r2SCAN predicts that t-phase (P42/nmc) HfO$_{2}$ with Y and Sc dopants on 3.12% and 3.12% of the cation sites and compensating vacancies on 1.56% of the O sublattice (stress-free, Hf$_{30}$YScO$_{63}$ SQS supercell, one configuration) (remark: not checked against measurements; the tetragonal cell is distorted, and is tetragonal only on average) has a one third of the trace of the optical dielectric tensor of 4.65.
ωB97M-V without VV10//ωB97X-D3(BJ) predicts that gaseous As(NMe2)2 (name: bis(dimethylamido)arsenic) has a dipole moment of 0.64 D.
non-spin-polarized r²SCAN+rVV10//rev-vdW-DF2 gives *NCCN → *CCN + *N over Ru(0001) (remark: the same calculation in rev-vdW-DF2 missed its lab check; these minima needn't be the lowest) a ΔE‡_fwd relative to the local minimum adjoining the TS on the reactant side of 0.523 eV and an intrinsic reverse barrier from the local minimum adjoining the transition state on the product side of 0.306 eV.
RPBE//rev-vdW-DF2 gives the CH$_{3}$Br/TiSi(210) adsorption system (Si-terminated surface, crystal axes chosen so that b < c < a) (remark: the same calculation in rev-vdW-DF2 missed its lab check on binding energies) an adsorption free energy in the harmonic approximation at 200 °C and 10 Pa of 0.90 eV, an adsorption free energy in the harmonic approximation at 300 °C and 10 Pa of 1.12 eV and an adsorption free energy in the harmonic approximation at 400 °C and 10 Pa of 1.34 eV.
r²SCAN+rVV10 gives O-deficient, Mg-doped monoclinic ZrO$_{2}$ (P21/c), 3.12% of cation sites holding Mg and 1.56% of O sites empty for charge neutrality (epitaxially strained to the (111) plane of the polar phase at -1% biaxial strain, in its own lowest-energy orientation, single Zr$_{31}$MgO$_{63}$ SQS) (remark: the monoclinic phase is strongly distorted) a density (ρ) of 5.731 g/cm3 and an effective polar-mode frequency of 293 1/cm.
PBEsol ΔSCF on r²SCAN+rVV10 geometries predicts that an S atom (in CH3O3S; bonded to 3 O and C) of reacted MeSO3H (split into CH3O3S (on Si) and H (on N)) on amorphous Si3N4 with 4.3 NH2 and 4.3 NH per nm² (coverage 0.86 per nm²) (remark: its lab check passed, but had no case like this; one small patch, and a learned potential made the glass; the surface is metastable, as it has a lower form; other products may be lower) has an E$_{B}$(S 2p3/2) (adsorbate-free surface E$_{vac}$ = 0, calibrated to one experimental line) of 172.83 eV.
PBE0-D3(BJ)//ωB97X-D3(BJ) gives the gas-phase dissociative electron attachment e⁻ + Cu(acac)(NCMe) → Cu(NCMe) + acac⁻ (NCMe: acetonitrile, acac: acetylacetonato) (remark: not checked against measurements) a thermodynamic threshold energy at 0 K of 1.39 eV.
PBEsol + transition-state theory with r²SCAN vibrations predicts that the Si adatom on Ni-terminated δ-Ni2Si(100) (unreconstructed, termination with the lowest surface energy) (remark: the same calculation in r2SCAN missed its lab check on pure metals' adatoms) has a log10 of the defect diffusion coefficient along [010] in cm²/s at 300 °C of -10.8, a log10 surface mass diffusivity δD [cm³/s], stoichiometric crystal, [010] direction, 100 °C of -30.4, a log10 surface mass diffusivity δD [cm³/s], stoichiometric crystal, [010] direction, 300 °C of -23.4 and a log10 surface mass diffusivity δD [cm³/s], stoichiometric crystal, [010] direction, 400 °C of -21.5.
DD-PBE0 on HSE06 geometries predicts that Cu on Ga's site in wurtzite GaN [P63mc] (charge +1, spin 3/2, about C3v symmetry, nucleus: Ga with 4 N at 1.93 to 1.97 Å, 3.2 Å from the atom with the most spin, mean of 9 alike) (remark: the isotropic part lacks core polarization) has a ⁶⁹Ga isotropic hyperfine coupling of -21.5 MHz and a dipolar hyperfine coupling T(⁶⁹Ga) (A∥ = A$_{iso}$ + 2T) of 1.31 MHz.
ωB97M-V//ωB97X-D3(BJ) gives the gas-phase dissociation InBr3(PMe3)⁺ (in loosely held pieces) → InBr2(PMe3) + Br⁺ (remark: not checked against measurements) an E$_{diss}$ at 0 K of 6.41 eV.
r2SCAN predicts that amorphous indium gallium zinc oxide (In:Ga:Zn = 3:2:1 in atomic ratio) with interstitial oxygen (site relaxing to a peroxide at q = 0, d(O–In) = 2.12, 2.18 Å on the first O and 2.19, 2.25 Å on the second, E$_{F}$ = E$_{CBM}$, μ_O = ½E(O$_{2}$)) (remark: a learned potential made the glass; not checked against measurements, and a related check on crystals missed; a single hole may be bound too weakly; one site in one model; includes a lasting rearrangement of the glass) has an E$_{f}$ (q = -1) of 0.20 eV.
r²SCAN+rVV10 predicts that the reaction MoO2(acac)2 → MoO(acac)2* + O* (MoO2(acac)2 = bis(acetylacetonato)dioxomolybdenum) at a full inhibitor layer of butanethiol (bound by BuSH → C4H9S* + ½ H2; 5.9 per nm²), less one molecule per cell, on bare Mo(110) (1.54 nm² cell) (remark: not checked against measurements; the inhibitors move aside, over an unknown barrier; the top may be a constrained point on the way into the layer) has a transition-state energy relative to the separated reactants of 1.55 eV and a shift of the transition-state energy by the inhibitor, inhibited less uninhibited surface, each at its best site of 7.90 eV.
ωB97X-D3(BJ) gives gaseous InCl2(PH3)⁺ (singlet, cation of: dichloro(phosphine)indium) a center-to-ligand In-Cl separation of 2.247 Å, a d(In–P) of 2.586 Å, a bond angle ∠(Cl–In–Cl) of 141 deg, a smallest Cl–In–P bond angle of 108 deg and a maximum Cl-In-P angle of 110 deg.
r²SCAN-D4//ωB97X-D3(BJ) predicts that the gas-phase dissociative ionization e⁻ + Y(SMe)3 → Y(SMe)2⁺ + SMe + 2 e⁻ (remark: not checked against measurements) has a thermodynamic threshold energy at 0 K of 9.47 eV.
PBE0-D3(BJ) predicts that gaseous MgClI has a R(Mg-Cl), central atom-ligand of 2.171 Å, a R(Mg-I), central atom-ligand of 2.524 Å, an intrinsic atomic orbital (IAO) charge of the central Mg atom of 1.51 e and a net atomic charge of the central magnesium atom by Bader partitioning of 1.65 e.
PBE0-D3(BJ) gives gaseous HfBr (remark: spin-orbit coupling is treated only roughly) a R(Hf-Br), central atom-ligand of 2.442 Å, an intrinsic atomic orbital (IAO) charge of the central Hf atom of 0.30 e and a net atomic charge of the central hafnium atom by Bader partitioning of 0.61 e.